Simulation summary

O vacancy with added N near the amorphous HfO2/amorphous InGaZn4O7 interface, 2.7 Å into the amorphous InGaZn4O7 from interface 1 by hybrid DFT (HSE06) (remark: one site in one model; the glass itself may hold the carrier; the defect moves or rebonds away from this site; includes a wider rearrangement of the stack; an unsure charge correction; its depth differs with its charge; this method missed its lab check) -> ε(+4/0) − E_VBM, a-InGaZn4O7 2.20 eV, ε(+4/-1) − E_VBM, a-InGaZn4O7 2.15 eV
interstitial O near the interface of amorphous Al2O3 on amorphous InGaZn4O7, 4.3 Å into the amorphous InGaZn4O7 from interface 1, bonded to 1 Ga + 1 In + 2 Zn at charge 0, bonded to 2 Al + 1 In + 1 Zn at charge -2 by HISS (remark: one site in one model; a metastable level in HSE06; the glass itself may hold the carrier; the defect moves or rebonds away from this site; its depth differs with its charge; the same calculation in HSE06 missed its lab check) -> ε(0/-1) − E_VBM, a-InGaZn4O7 2.93 eV